Computed values

We ran LAK on r2SCAN geometries on an H atom (of a hydroxyl; nearest O at 1.008 and 1.65 Å; its O has Zn at 1.90 Å (which has 4 O), Zn at 2.06 Å (4 O), In at 2.32 Å (6 O)) at interstitial H (charge +1; as a hydroxyl; nearest metals Zn at 2.4 Å, Zn at 2.6 Å, Zn at 2.8 Å, Ga at 2.9 Å and In at 3.0 Å) in amorphous In-Ga-Zn oxide (In:Ga:Zn = 1:1:2) (remark: such values missed their lab check, which had only other elements; a learned potential made the glass; includes a lasting rearrangement of the glass) and found that its quadrupole coupling C_Q of ²H is 0.176 MHz and its field-gradient asymmetry η is 0.02. We ran RPBE on a lone Ag adatom on stepped Re(0001) at the B step (triangular microfacet) and found that its energy at the step's foot relative to the terrace is -0.208 eV. When gaseous Al(acac)Cl2 (10 Pa in 100 Pa of N2, acac: acetylacetonate) is calculated with unimolecular rate theory on PBE0-D3(BJ) (remark: the same calculation in ωB97M-V missed its lab check on main-group rates; faster routes may be missing), the log10 of an upper bound on the total one-step unimolecular decomposition rate in s⁻¹ (100 °C) is -29.2 and the log10 of an upper bound on the total one-step unimolecular decomposition rate in s⁻¹ (200 °C) is -18.5. When an individual F atom on a defect-free, free-standing trigonal prismatic (1H) WSe2 monolayer (TS geometry for crossing the membrane) is calculated with r2SCAN+rVV10, the deformation energy of the sheet is 1.78 eV and the net spin moment is 1 μB. When the band of the symmetric Si-Cl stretch of Cl bonded to Si (mixed with the Si-Si stretch of Si bonded to three Cl and Si; motion of the slab's own bonds; one mode per cell) at the reacting site after the step Si-H* + SiCl4 → Si-SiCl3* + HCl on H-terminated Si(100)-(2×1) (one H per dimer atom) (cell area 1.2 nm²) is calculated with r2SCAN+rVV10 (remark: the product may have lower forms; less sure, as it couples to atoms that were held), the share of the named motion in the band is 53 %. We ran r2SCAN+rVV10 on the etch step (*Si)CH3 + H(g) → *Si• + CH4(g) (H• breaking the last C-Si back bond, from the C side; once the site has reacted with 2 H2) on 4H-SiC(000-1) with a monolayer of H (one on each outermost C atom) (0.98 nm² surface cell) (remark: on the hexagonally stacked one of this polytype's two terraces) and found that its C-H distance at the transition state (a bond that the reaction forms) is 1.73 Å, its C-Si distance at the transition state (a bond that the reaction breaks) is 2.18 Å and its lower bound on the transition state's imaginary frequency is 937 cm-1. When the band of the Si-O stretch of O bonded to Hf and Si (mixed with the Hf-O stretch of O bonded to Hf and Si; one mode per cell) at the reacting site after the step O-HfCl3* + H2O2 → O-HfCl2(OOH)* + HCl (earlier: HfCl4 binds at O-H and loses Cl as HCl) on hydroxylated α-cristobalite SiO2(101) (single silanols, 4.9 OH/nm²) (cell area 1.6 nm²) is calculated with DFT (PBEsol) (remark: such values missed their lab check in r2SCAN+rVV10; the product may have lower forms), the harmonic wavenumber is 1002 cm-1. When an O atom (bonded to 2 In and 2 Zn; 2.94 Å from the defect) at an O vacancy with one H 2.4 Å away (charge -1; as H on metal; the missing O was bonded to 3 In and 1 Ga; the metals nearest to the vacant site are Ga at 1.4 Å, In at 1.9 Å, In at 2.1 Å, In at 2.5 Å and Ga at 3.4 Å) in a-InGaZnO4 is calculated with LAK on r2SCAN geometries (remark: such values missed their lab check; a learned potential made the glass; it may ionize in a larger cell; metals trap two of the electrons, and in HSE06 such forms are almost never as stable as charge +1), the quadrupole coupling C_Q of ¹⁷O is 3.48 MHz. We ran rev-vdW-DF2 with HSE06 band edges on Bi on Sb's site in zinc-blende InSb in F-43m (with the pure elements as reservoirs) (remark: an unsure finite-size correction; not checked against measurements) and found that its formation energy with Fermi level in mid gap is 0.31 eV and its most stable charge with Fermi level in mid gap is 0.00 e. We ran r2SCAN+rVV10 on RuCp2 adsorbed on GaN(10-10), with one NH2 on each top Ga and one H on each top N (coverage 1.01 per nm², intact) and found that its deformation energy of the surface is 0.01 eV, its deformation energy of the adsorbate is 0.00 eV, its interaction energy of the deformed adsorbate and surface is -0.64 eV and its nonlocal dispersion term of the adsorption energy is -0.45 eV. We ran r2SCAN+rVV10 with HSE06 band edges on the Nb_Cd defect in wurtzite CdSe in P6_3mc (under the most favourable growth conditions for the dopant, Δμ_Nb = -0.47 eV and Δμ_Cd = 0 eV relative to the elemental phases) (remark: not checked against measurements) and found that its formation energy with Fermi level at valence band top (charge +2) is -0.20 eV, its formation energy with Fermi level at valence band top (charge +1) is 0.46 eV and its formation energy with Fermi level in mid gap is 1.25 eV. We ran harmonic transition-state theory on rev-vdW-DF2 on the elementary step ZrF4(ads) + H(ads) → ZrF3(ads) + HF(ads) on D023-ZrAl3(110) (Al termination) (remark: this method missed its lab check on barriers) and found that its log10 of the backward rate constant in s⁻¹ (300 °C, per site at unit coverages) is 8.8. We ran DD-RSH-CAM + a hydrogenic model with r2SCAN's band mass on the Y_Cd defect in zinc-blende CdTe in F-43m (remark: spin-orbit coupling matters here, and is left out; this method missed its lab check) and found that its transition level above valence band (+1/0) is 1.95 eV and its transition level below conduction band (+1/0) is 0.01 eV. We ran HSE06 hybrid DFT on P vacancy (V_P) near the heterojunction of pseudomorphic In0.5Ga0.5As with InP(001) (depth 8.2 Å in InP from interface 1, 4 In nearest neighbours) (remark: one site in one model) and found that its net spin moment (charge state +1) is 0.00 μB and its shortest distance across the vacancy, In-In (charge state +1) is 3.30 Å. We ran ωB97X-D3(BJ) on an intermediate of the gas-phase ligand exchange Sc(acac)3 + AlH3 → ScH(acac)2 + AlH2(acac) (singlet, with both the old and the new bonds, off the path; acac: acetylacetonate) and found that its entropy at 298 K and 1 bar relative to the separated reactants is -166.6 J/(mol K), its Sc-Al distance (additional bond between the two reactants) is 3.07 Å, its Sc-Al Mayer bond order (additional bond between the two reactants) is 0.17 and its total Hirshfeld charge on the first reactant's atoms is 0.21 e. We ran r2SCAN molecular dynamics on one impact of a neutral 50 eV Ar atom on fluorinated monoclinic HfO2 ((-111) face) with 18.3 F per nm², after substitution of 2 F for O at 4.6 per nm² (incidence: normal, impact parameters: 0.85 Å (F, 2.1 Å deep) and 1.61 Å (Hf, 2.9 Å deep), slab temperature: 0 K, depth origin: topmost host atom, positive downward) (remark: one trajectory, not a mean) and found that its depth of the projectile (at 0.8 fs) is -2.51 Å, its depth of the projectile (at 5 fs) is -1.86 Å, its depth of the projectile (at 9.2 fs) is -1.21 Å, its depth of the projectile (at 13.4 fs) is -0.56 Å, its depth of the projectile (at 17.6 fs) is 0.09 Å and its depth of the projectile (at 21.9 fs) is 0.73 Å. When V_O near the interface of m-HfO2 (001) over amorphous SiO2 (1.7 Å into the monoclinic HfO2 from interface 2, total charge +1, reaction: H in the O vacancy → the vacancy + H on a nearby anion) is calculated with r2SCAN + transition-state theory with a kT/h prefactor (remark: one path at one site in one model; not checked against measurements), the log10 of the zero-point-corrected forward rate per second (at 125 °C) is -21.8, the log10 of the zero-point-corrected forward rate per second (at 400 °C) is -7.4, the log10 of the zero-point-corrected reverse rate per second (at 125 °C) is 5.9 and the log10 of the zero-point-corrected reverse rate per second (at 400 °C) is 9.0. We ran PBEsol ΔSCF on r2SCAN geometries on the Pt_Ga defect in CuAu-I ordered InGaAs2 (In and Ga in alternate (001) planes (the real alloy is mostly random), charge -1, atom: Ga with 4 As at 2.43 to 2.49 Å, 4.3 Å from the defect) (remark: such values missed their lab check, which had only other elements; one k-point can split like atoms by about 0.3 eV) and found that its core-level Ga 2p binding-energy shift (relative to the perfect crystal) is -0.37 eV. When the etch step (*Ge)(*GeH)2Ge(CH3) + H2O(g) → (*Ge)(*GeH)Ge(CH3)(OH) + *GeH2 (H2O breaking the Ge-Ge chain bond) on Ge(110), with one H on each top Ge atom (1.36 nm² cell) is calculated with HSE06-D3(BJ)//r2SCAN+rVV10 with a ωB97M-V cluster correction (remark: r2SCAN+rVV10 missed its lab check on barriers; a higher saddle may lie on the way; the saddle covers only part of the step), the activation barrier (from the adsorbed state) is 2.52 eV, the transition-state energy (relative to the separated reactants) is 2.35 eV and the reverse barrier is 0.90 eV. When a wurtzite-type Al0.86B0.14N(0001) capacitor with N-terminated TiN(111) electrodes at zero bias (t = 8 cation planes, chain-ordered alloy with zigzag chains of the less abundant cation, B1 TiN lattice-matched to the film by strain, single domain, numbering starting at the interface P points away from) is calculated with r2SCAN+rVV10 (remark: not checked against measurements; an electrode reconstructed; an interface reacted), the density of states at the Fermi level in cation plane 1 is 0.0011 per eV per cation, the density of states at the Fermi level in cation plane 2 is 0.00011 per eV per cation, the density of states at the Fermi level in cation plane 3 is 1.3e-05 per eV per cation, the density of states at the Fermi level in cation plane 4 is 3e-06 per eV per cation, the density of states at the Fermi level in cation plane 5 is 1.2e-05 per eV per cation and the density of states at the Fermi level in cation plane 6 is 9.4e-05 per eV per cation. When the reaction B-C + HBr → B-Br + H-C of one molecule with one B-C bond in a-SiBCN containing 8 at.% H (Si28B24N54C8H10 cell) (at one 1.55 Å bond picked as typical, with the attacked B bonded to 2 N and 1 C, and the leaving C to 2 B and 2 Si at angles of 99°, 111° and 118° to the bond, in the product) is calculated with r2SCAN+rVV10 (remark: the glass is a bond-switching model; the molecule splits at another bond first), the distance from the attacked B to the leaving C is 2.62 Å, the distance from the attacked B to the molecule's Br is 1.94 Å, the distance from the molecule's Br to the transferred H is 2.96 Å and the distance from the leaving C to the transferred H is 1.06 Å. When a Zn atom (bonded to 4 O; 3.81 Å from the defect) at an O vacancy holding two H (charge 0; as two H on metals; the missing O was bonded to 4 Zn; nearest metals Zn at 2.0 Å, Zn at 2.1 Å, Zn at 2.4 Å, Zn at 2.8 Å and Zn at 2.9 Å) in amorphous Ga-Zn-O with Ga:Zn = 1:5 is calculated with LAK on r2SCAN geometries (remark: such values missed their lab check; a learned potential made the glass; includes a lasting rearrangement of the glass), the quadrupole coupling C_Q of ⁶⁷Zn is 20.3 MHz. We ran transition-state theory with Eckart tunneling on r2SCAN-D4//ωB97X-D3(BJ) on the gas-phase formation of SiBr(CH3)3 and CH4 from Si(CH3)4 and HBr by protonolysis (remark: the same calculation in ωB97M-V missed its lab check on rates) and found that its log10 of the rate constant in cm³ molecule⁻¹ s⁻¹ (100 °C, high-pressure limit) is -30.6, its log10 of the rate constant in cm³ molecule⁻¹ s⁻¹ (200 °C, high-pressure limit) is -26.8, its log10 of the rate constant in cm³ molecule⁻¹ s⁻¹ (300 °C, high-pressure limit) is -24.3 and its log10 of the rate constant in cm³ molecule⁻¹ s⁻¹ (400 °C, high-pressure limit) is -22.6. We ran HSE06 hybrid DFT on N vacancy close to the GaN(0001)/Al2SiO5 interface (1.5 Å into the GaN from interface 1 (Ga-face (0001) GaN against Al2SiO5), site bonded to 4 Ga) (remark: one site in one model; the defect moves or rebonds away from this site; includes a wider rearrangement of the stack; not converged with the cell's size; this method missed its lab check) and found that its effective correlation energy U (charge +2) is -0.60 eV and its effective correlation energy U (charge +1) is 1.36 eV. We ran G0W0@ωB97X-D3(BJ)//ωB97X-D3(BJ) on gaseous GeMe2Br (name: bromodimethylgermanium) (remark: not checked against measurements) and found that its binding energy of occupied level 7 (counted from the highest, with levels of like energy grouped) is 11.7 eV, its binding energy of occupied level 8 (counted from the highest, with levels of like energy grouped) is 11.7 eV, its binding energy of occupied level 9 (counted from the highest, with levels of like energy grouped) is 14.5 eV, its binding energy of occupied level 10 (counted from the highest, with levels of like energy grouped) is 14.8 eV, its binding energy of occupied level 11 (counted from the highest, with levels of like energy grouped) is 16.0 eV and its binding energy of occupied level 12 (counted from the highest, with levels of like energy grouped) is 16.6 eV. We ran r2SCAN+rVV10 on HfO2 in the polar orthorhombic Pca2_1 structure with Al replacing 3.12% and Y replacing 3.12% of the cations, charge-balanced by vacancies on 1.56% of the O sites (stress-free, one Hf30AlYO63 SQS, monodomain, 1 = long axis, 3 = polarization direction with fluorite as the nonpolar reference) and found that its clamped-ion piezoelectric constant e33 is 0.57 C/m², its internal-strain part of the piezoelectric constant e33 is -1.98 C/m² and its clamped-ion elastic constant C33 is 449 GPa. When a Zn atom (neighbours O at 1.91, 1.94 and 2.03 Å; H at 1.64 Å; nearest metal Zn at 2.99 Å; 1.64 Å from the defect) at an O vacancy with one H 4.0 Å away (charge -1; as H on metal; the missing O was bonded to 2 Ga and 2 Zn; the metals nearest to the vacant site are Ga at 1.3 Å, Zn at 1.8 Å, Zn at 2.1 Å, Zn at 3.2 Å and Zn at 3.4 Å) in amorphous Ga-Zn-O with Ga:Zn = 1:1 is calculated with LAK ΔSCF on r2SCAN geometries (remark: not checked against measurements; a learned potential made the glass; metals trap two of the electrons; without the cell's charged background, about 0.2 eV higher per unit of positive charge), the core-level Zn 2p binding-energy shift (relative to its element's mean in the defect-free film) is -0.55 eV. When atomic H adsorbed on Al-terminated γ-TiAl(110) precovered with 4.4 Al(CH3) per nm² (surface cell area 1.37 nm²) is calculated with rev-vdW-DF2 (remark: this method missed its lab check on clean surfaces), the formation energy (against H2(g)) is 0.00 eV and the change in adsorption energy from the clean surface (positive if weaker) is 0.57 eV. When the (Be_B–V_B) defect complex in h-BN (at the measured lattice, charge -1, spin 1/2, about C1 symmetry, nucleus: B with 3 N at 1.39 to 1.45 Å, 1.39 Å from the atom with the most spin) is calculated with r2SCAN on HSE06 geometries, the quadrupole coupling eQVzz/h of ¹¹B is 3.64 MHz and the net spin on the atom (in its Voronoi cell) is 0.001 electrons. When a free-standing (001) film of 3 cation layers cut from polar orthorhombic (Pca21) ZrO2 (polar axis c, with 2 H2O taken up on each face and 1 × (H⁺ taken off on the positive face and H⁺ added on the negative face) per 27 Å² cell) is calculated with HSE06 on r2SCAN+rVV10 geometries (remark: not checked against measurements; the bare film is only metastable), the energy change from the bare film (per cell, taking up H2O, negative if favorable) is -7.235 eV. We ran rev-vdW-DF2 on the band of the Mo-O stretch of O bonded to Mo and Si (mixed with the Si-O stretch of O bonded to Mo and Si; one mode per cell) at the reacting site after the step O-H* + MoO2Cl2 → O-MoO2Cl* + HCl on Si0.5Ge0.5(100) with OH bonded to each dimer's Si and H bonded to its Ge, alternating from side to side along the dimer row (cell area 1.2 nm²) (remark: one random arrangement of the alloy; the product may have lower forms) and found that its mean length of the stretching bonds is 1.840 Å. We ran HSE06 hybrid DFT on N on O's site next to N on O's site in anatase TiO2 in I41/amd (charge -1, spin 1/2, about C1 symmetry, nucleus: O with 3 Ti at 1.92 to 2.00 Å, 2.75 Å from the atom with the most spin) (remark: this charge is never the stable one) and found that its principal ¹⁷O hyperfine value (smallest in size) is -3.34 MHz, its principal ¹⁷O hyperfine value (middle in size) is -3.55 MHz, its principal ¹⁷O hyperfine value (largest in size) is -20.8 MHz and its core-polarization part of the isotropic ¹⁷O hyperfine coupling is 4.83 MHz.